With rev-vdW-DF2, we obtain for an adlayer of acac on Al/Ru-terminated RuAl(110) (1.77 nm² cell, acac: acetylacetonate) a work function (0.6 per nm²) of 4.58 eV, a mean Bader charge per adsorbate (0.6 per nm²) of -1.65 e, a work function (1.1 per nm²) of 4.34 eV, a mean Bader charge per adsorbate (1.1 per nm²) of -1.66 e, a work function (1.7 per nm²) of 4.13 eV and a mean Bader charge per adsorbate (1.7 per nm²) of -1.66 e.

With ωB97X-D3(BJ), we obtain for the exchange reaction TaI₅(g) + Al(N(CH₃)₂)3(g) → Ta(N(CH₃)₂)I4(g) + Al(N(CH₃)₂)2I(g) a transition-state entropy at 298 K and 1 bar (relative to the separated reactants, singlet path, step 2 of 2) of -199.9 J/(mol K) and a zero-point contribution to the transition-state enthalpy (relative to the separated reactants, singlet path, step 2 of 2) of 6.2 kJ/mol.

With HSE06 on r²SCAN geometries, we obtain for a Zn atom (neighbours O at 1.88, 1.93 and 1.98 Å; nearest metal Ga at 2.66 Å; 4.66 Å from the defect) with the most spin in its sphere at an O vacancy holding one H (charge 0; as H on metal; the missing O was bonded to 2 Ga and 1 Zn; nearest metals Ga at 1.7 Å, Zn at 2.0 Å, Ga at 2.3 Å, Zn at 3.2 Å and Ga at 3.3 Å) in amorphous indium gallium zinc oxide with an atomic ratio of In:Ga:Zn = 1:3:6 (remark: a learned potential made the glass; this form is never the stable one in HSE06) a net s spin on the atom (in its PAW sphere) of 0.072 electrons, a net p spin on the atom (in its PAW sphere) of 0.077 electrons and a net d spin on the atom (in its PAW sphere) of 0.004 electrons.

Calculations on gallium-site ruthenium in cubic GaP (charge state +1) with DFT (r2SCAN) yield an on-site force constant of Ru (in any direction) of 19.0 eV/Å².

With DFT (r2SCAN), we obtain for an O atom (neighbours Ga at 1.82 Å (which has 4 O), In at 2.06 Å (6 O), In at 2.20 Å (4 O); 2.41 Å from the defect) at an O vacancy with one H 2.6 Å away (charge -1; as H on metal; the missing O was bonded to 3 In; the metals nearest to the vacant site are In at 1.5 Å, In at 2.0 Å, In at 2.3 Å, Ga at 3.1 Å and Zn at 3.2 Å) in amorphous indium gallium zinc oxide with an atomic ratio of In:Ga:Zn = 2:3:1 (remark: such values missed their lab check; a learned potential made the glass; metals trap two of the electrons, and in HSE06 such forms are almost never as stable as charge +1) a quadrupole coupling C_Q of ¹⁷O of 4.45 MHz and a field-gradient asymmetry η of 0.53.

With transition-state theory on RPBE with r²SCAN+rVV10's prefactor, we obtain for a lone In adatom at a step of Mo(110) whose edge runs along a close-packed row (remark: the same calculation in r2SCAN+rVV10 missed its lab check on barriers) a rate per path of descending the step by a hop (25 °C) of 49000 s⁻¹, a rate per path of descending the step by a hop (100 °C) of 1.7e+06 s⁻¹, a rate per path of descending the step by a hop (250 °C) of 1e+08 s⁻¹ and a rate per path of descending the step by a hop (400 °C) of 9.6e+08 s⁻¹.

With RPBE ΔSCF on r²SCAN+rVV10 geometries, we obtain for a surface Cu atom (bonded to H and 9 Cu, and to Si of the adsorbate; 0.1 Å above the adsorbate-free surface's top heavy atom; one of 2 alike) beside intact adsorbed SiH2Me2 on pristine Cu(111) (θ = 1.14 nm⁻²) (remark: its lab check passed, but had no case like this) a core-level Cu 2p3/2 binding energy (from the Fermi level, calibrated to one measured line) of 933.33 eV and a core-level Cu 2p3/2 binding-energy shift (relative to the substrate's own line) of 0.52 eV.

Calculations on an Al atom (bonded to 1 O at 1.92 Å, 1 C at 2.05 Å and 4 Ti at 2.76 to 3.00 Å; bonded to the added C; in the electrode's outer plane) at interstitial C (0.5 Å outside the electrode's outer plane) in a stack of monoclinic HfO₂(001) film with Ti₃AlC(001) top and bottom electrodes with PBEsol ΔSCF on r²SCAN geometries (remark: atoms' shifts narrowly missed their lab check; one small model of the interface; the stack's own moments are left out; the frozen core made Al's shifts 12% off in test molecules) yield a core-level Al 2p binding-energy shift (relative to the mean line inside the electrode without the defect) of 0.89 eV, an initial-state part of the Al 2p shift (relative to the mean line inside the electrode without the defect) of 0.74 eV and a final-state (screening) part of the Al 2p shift (relative to the mean line inside the electrode without the defect) of 0.15 eV.

With RPBE on r²SCAN geometries, we obtain for Pd dissolved in TiC in Fm3̄m (rich limits from the elemental reference phases or the onset of spontaneous vacancy formation, neglecting secondary compound phases) (remark: not checked against measurements) an equilibrium activation energy of diffusion as an interstitial, from its most stable site (Ti-rich) of 5.49 eV and an equilibrium activation energy of diffusion as an interstitial, from its most stable site (C-rich) of 5.99 eV.

Calculations on a free-standing fluorite (Fm-3m) CeO₂(100) slab with 6 cation layers (29 Å² surface cell, 1 × (one O swapped for 2 F) on each of the top and bottom faces) with one-shot HSE06 on r²SCAN+rVV10 orbitals and geometries (remark: not checked against measurements) yield a surface energy (mean of both faces, relative to the crystal and free HF and H2O at 0 K) of 0.16 J/m², an energy relative to the bulk cubic (fluorite, Fm-3m) phase and free HF and H2O at 0 K of 49.0 meV per cation, an energy change from the bare film (per O replaced by 2 F, taking up HF and giving off H2O, negative if favorable) of -2.482 eV and a change in ionisation energy from the bare film (from the bulk band edge, mean of both faces) of 0.41 eV.

With RPBE, we obtain for F diffusion along the coincidence interface between Rh (111) and the (0001) face of β-Si₃N₄ (25:3 supercell match, relative rotation 30°, with the strain (2% and 2%) applied to Si₃N₄) (remark: the same calculation in r2SCAN missed its lab check; an idealized interface; metastable, as the host can rebuild around the defect) a migration barrier of the interstitial F (along [-101]) of 1.62 eV and a migration barrier of the interstitial F (along [1-21]) of 1.62 eV.

With DFT (PBEsol), we obtain for H diffusion along the coincidence interface of Mo(110) with Ti(0001) (matched at 15:14 surface cells, rotated by 0.4°, Ti strained by 1.4% and -0.6%) (remark: the same calculation in r2SCAN missed its lab check; an idealized interface; the defect probably lies lower away from the interface; a lower structure of the clean boundary exists) an activation energy including any defect formation (along [-111]) of 0.46 eV, an activation energy including any defect formation (along [1-12]) of 0.28 eV, an activation energy in the easiest direction minus the bulk's of 0.12 eV and an activation energy in the easiest direction minus the bulk's, plus the segregation energy of -0.98 eV.

With PBEsol ΔSCF on r²SCAN+rVV10 geometries, we obtain for a Si atom (in a molecule with no bond to the surface; bonded to 2 H and 2 N) of intact adsorbed SiH2(NEt2)2 on hydroxylated α-Al₂O₃(0001) slab carrying 15.3 bridging OH groups per square nanometer of surface (θ = 0.73 nm⁻²) (remark: not checked against measurements) a core-level Si 2p3/2 binding-energy shift (relative to Si bonded to 2 H and 2 N in gaseous SiH2(NEt2)2) of -0.81 eV.

Calculations on Pca2₁ ZrO₂ with an uncompensated oxygen-vacancy concentration of 1.56% of the O sublattice ((111) film at -2% biaxial strain (Zr₃₂O₆₃ cell), homogeneous reversal with exchange of polar and spacer layer roles) with HSE06 on r²SCAN+rVV10 geometries (remark: not checked against measurements) yield a switching barrier of 27.3 meV per formula unit.

With rev-vdW-DF2, we obtain for the band of the antisymmetric C-H stretch of CH3 bonded to N (the lower in wavenumber of 2 such; 9 modes per cell) at the reacting site after the step O-H* + Hf(NMe2)4 → O-Hf(NMe2)3* + HNMe2 on OH/NH-terminated β-Si₃N₄(0001) (6.0 OH nm⁻², 6.0 NH nm⁻²) (1.5 nm² surface cell) (remark: the product may have lower forms) a mean length of the stretching bonds of 1.108 Å.

With r²SCAN+rVV10, we obtain for the reaction Si-H + CH3OH → Si-OCH3 + H2 of one molecule with one Si-H bond in non-crystalline SiC hydrogenated to 42 at.% H (cell formula Si₄₀C₄₄H₆₀) (one representative 1.48 Å bond, attacked Si coordinated by 1 H and 3 C, leaving H by 1 Si) (remark: the glass is a bond-switching model) a zero-point correction to the energy of the molecule beside the bond before it reacts (relative to the free gas and the empty glass) of 0.07 eV, a zero-point correction to the transition-state energy (relative to the free gas and the empty glass) of -0.07 eV and a zero-point correction to the reaction energy (from the free gas and the empty glass, with the by-product removed to the gas) of -0.15 eV.

Calculations on an intermediate of the gas-phase ligand exchange Hf(N(CH3)2)3Cp + AlH3 → HfH(N(CH3)2)3 + AlH2Cp (singlet state, old and new bonds both present) with r²SCAN-D4//ωB97X-D3(BJ) (remark: not checked against measurements) yield an enthalpy at 298 K relative to the separated reactants of -38.8 kJ/mol.

With DFT (r2SCAN), we obtain for Fe migration by the vacancy mechanism in TiB2 in P6/mmm (on Ti's site, paired with a vacancy of Ti) a Bader charge of Fe (at the transition state) of 0.63 e, a magnetic moment of Fe (at the transition state) of 2.61 μB, a relaxation volume (at the transition state) of 3.0 Å³, a shortest Fe-B distance (at the transition state) of 2.23 Å and a shortest Fe-Ti distance (at the transition state) of 2.47 Å.

Calculations on a single Mo interstitial in densified amorphous SiO₂ (in charge state +1, mean value across supercells) with DFT (r2SCAN) (remark: the glass is a bond-switching model; an electronic state is unsure) yield a Bader charge of Mo (at the transition state of migration) of 0.94 e, a net spin moment (at the transition state of migration) of 5 μB, a distance from Mo to its nearest atom (at the transition state of migration) of 2.29 Å and a strain energy of the glass (at the transition state of migration) of 0.72 eV.

With hybrid DFT (HSE06), we obtain for P on N's site next to interstitial Li in wurtzite GaN in P63mc (in its lowest form at each charge) (remark: not checked against measurements) a relaxation volume (charge +1, Fermi level at the valence band top) of 19.0 Å³, a relaxation volume (charge +1, Fermi level at the conduction band bottom) of 25.1 Å³, a slope of the formation energy with tensile biaxial strain in the (001) plane (charge +1, Fermi level at the valence band top) of -374 meV/%, a slope of the formation energy with tensile strain under uniaxial stress along [100] (charge +1, Fermi level at the valence band top, minimum over orientations) of -129 meV/% and a slope of the formation energy with tensile strain under uniaxial stress along [100] (charge +1, Fermi level at the valence band top, maximum over orientations) of -124 meV/%.

With rev-vdW-DF2, we obtain for the reaction Si2Cl6* → SiCl2SiCl3* + Cl* on Si-terminated NiSi2(111) precovered with 15.6 Si per nm² (1.15 nm² cell) (remark: this method missed its lab check on clean surfaces' barriers) an activation barrier from the adsorbed reactant of 0.57 eV and an energy of the transition state relative to the gas-phase reactant of 0.12 eV.

With RPBE//rev-vdW-DF2, we obtain for the reaction Ru(dmpd)2(g) + H2(g) → Ru(s) + 2 Hdmpd(g) (Hdmpd: 2,4-dimethyl-1,3-pentadiene, dmpd: 2,4-dimethylpentadienyl) (remark: this method missed its lab check, putting depositions too far uphill) an electronic reaction energy of -1.73 eV, a reaction free energy with each gas at 1 bar (200 °C) of -2.14 eV, a reaction free energy with each gas at 1 bar (300 °C) of -2.27 eV and a reaction free energy with each gas at 1 bar (400 °C) of -2.38 eV.

Calculations on a Ga atom (bonded to 4 O; 3.05 Å from the defect) at an O vacancy holding two H (charge +2; as one H on metal and a hydroxyl; the missing O was bonded to 3 Ga; nearest metals Ga at 1.9 Å, Ga at 2.0 Å, Ga at 2.4 Å, In at 3.3 Å and Ga at 3.3 Å) in a-In-Ga-O (cation ratio In:Ga = 1:1) with DFT (r2SCAN) (remark: such values missed their lab check; a learned potential made the glass) yield a quadrupole coupling C_Q of ⁷¹Ga of 12.1 MHz and a field-gradient asymmetry η of 0.24.

With r²SCAN+rVV10, we obtain for the reaction O-Al(OMe)2* + H2O → O-Al(OH)(OMe)* + MeOH (co-reactant's ligand exchange; following O-H* + Al(OMe)3 → O-Al(OMe)2* + MeOH; the grafted Al is bonded to one O and one OH of the surface) on (101) face of α-cristobalite (SiO₂) bearing 4.9 single silanols (≡Si–OH) per square nanometre (cell area 1.63 nm²) (remark: this method missed its lab check on barriers; the path ends above the lowest product, and the step's own rise may be far lower) an overall barrier (largest rise from any state to a later one, desorption included) of 2.20 eV.